Task: estimate the transition-state theory on rev-vdW-DF2//r²SCAN+rVV10 result for the reaction O-SiMe3* + H → O-SiMe2* + CH4 (ligand's removal by a hydrogen atom; following O-H* + SiMe3(NMe2) → O-SiMe3* + HNMe2; the grafted Si is bonded to one O of the surface) on OH-terminated α-cristobalite SiO2(101), 4.9 single SiOH/nm² (1.63 nm² cell) (remark: not checked against measurements; a lower path may exist).
Answer: log10 r (r in s⁻¹ per free site), from the gas phase at 1 Torr and 100 °C -5.7, log10 r (r in s⁻¹ per free site), from the gas phase at 1 Torr and 200 °C -3.5, log10 r (r in s⁻¹ per free site), from the gas phase at 1 Torr and 300 °C -2.1 and log10 r (r in s⁻¹ per free site), from the gas phase at 1 Torr and 400 °C -1.1

Task: estimate the LAK on r²SCAN geometries result for an O atom (bonded to 2 In and 1 Ga; to 2 In, 1 Ga and 1 Zn without the defect; 3.10 Å from the defect) at an O vacancy (charge +2; the missing O was bonded to 2 Ga and 1 Zn; nearest metals Zn at 1.7 Å, Ga at 2.6 Å, Ga at 2.8 Å, Ga at 3.6 Å and Ga at 3.7 Å) in low-density amorphous InGaZnO4 (5.24 g/cm³) (remark: such values missed their lab check; a learned potential made the glass; includes a lasting rearrangement of the glass).
Answer: NQCC C_Q for ¹⁷O 4.92 MHz

Task: estimate the scalar-relativistic ωB97M-V result for an isolated pair of neutral Ti and Se atoms (lowest electronic state found, relative to the separate atoms) (remark: not checked against measurements).
Answer: interaction energy at a separation of 0.25 Å 8067.3 eV, interaction energy at a separation of 0.3 Å 5254.5 eV, interaction energy at a separation of 0.35 Å 3627.9 eV, interaction energy at a separation of 0.4 Å 2562.8 eV, interaction energy at a separation of 0.45 Å 1787.2 eV and interaction energy at a separation of 0.5 Å 1279.9 eV

Q: What does transition-state theory on optB88-vdW//r²SCAN+rVV10 (no better than guessing on published processes) give for the initial uptake of tricarbonyl(trimethylenemethane)ruthenium after the inhibitor acetylacetone (enol) (100 Pa; a full layer wherever it stays) on clean tungsten (110) versus OH-terminated amorphous SiO2 (4.1 OH/nm²) (precursor at 10 Pa) (remark: r2SCAN+rVV10 missed its lab check on sticking probabilities; first steps on ideal surfaces, not a film's selectivity; one patch of a glass that a learned potential made; the reference surface relaxed to a lower form; the slab has a lower form; this approach missed its lab check on selectivity; uptake on W(110) is rough)?
A: The log10 of the uptake rate ratio of W(110) to SiO2 at 150 °C is -28.2.

Task: estimate the harmonic transition-state theory on r²SCAN+rVV10//rev-vdW-DF2 result for the elementary step *CH3NH2 → *CH3NH + *H over Sc/Si-terminated ScSi(010) (lattice parameters ordered c < a < b) (remark: the same calculation in rev-vdW-DF2 missed its lab check on barriers).
Answer: log10 of the reverse rate constant in s⁻¹ at 300 °C, per site at unit coverages -1.5 and log10 of the reactive uptake coefficient per gas-surface collision at T = 300 °C -1.1

Q: What does HSE06 hybrid DFT give for a C substitutional on S (C_S) in zinc-blende cadmium sulphide?
A: The d_min(C–Cd), q = 0 is 2.25 angstrom, the C dopant offset from the lattice site at q = 0 is 0.11 angstrom, the d_min(C–Cd), q = -1 is 2.19 angstrom, the C dopant offset from the lattice site at q = -1 is 0.09 angstrom, the d_min(C–Cd), q = -2 is 2.15 angstrom and the C dopant offset from the lattice site at q = -2 is 0.02 angstrom.

Q: What does scalar-relativistic r²SCAN give for the K + Xe system (two neutral atoms in free space) (lowest electronic state found, classical scattering by the repulsive part of the potential, K striking Xe at rest, by laboratory energy) (remark: not checked against measurements)?
A: The nuclear stopping cross section at 130 eV is 245 eV Å², the nuclear stopping cross section at 389 eV is 418 eV Å², the nuclear stopping cross section at 1298 eV is 674 eV Å² and the nuclear stopping cross section at 3893 eV is 987 eV Å².

Q: What does vdW-DF2 give for ZrCp(NMe2)3 adsorbed on Ru(0001), with a quarter layer of O in hcp hollows (2×2) (coverage 0.99 per nm², intact) (remark: not checked against measurements)?
A: The adsorption energy E_ads (negative = exothermic) is -1.13 eV.